Calculations on ordered AlAs0.75Sb0.25 (space group Cm, #8) ((010) biaxial strain, ε = +1%) with GGA-PBE yield a longest As–X distance (X = first-shell neighbor) of 2.544 angstrom and a strain component in the direction normal to (010) of -0.556 %.

Calculations on AlBAs2 (space group I2_12_12_1, #24) with r²SCAN yield a longest As–X distance (X = first-shell neighbor) of 2.146 angstrom.

Calculations on Al2In4N3As3 (space group Pmm2, #25) ((001) biaxial strain, ε = -3%) with GGA-PBEsol yield a longest As–X distance (X = first-shell neighbor) of 2.606 angstrom and a strain component in the direction normal to (001) of 4.311 %.

Calculations on ordered In0.5Ga0.5As (space group Cm, #8) (+0.8% [010] uniaxial strain) with GGA-PBEsol yield a longest As–X distance (X = first-shell neighbor) of 2.650 angstrom and an average lateral strain of -0.244 %.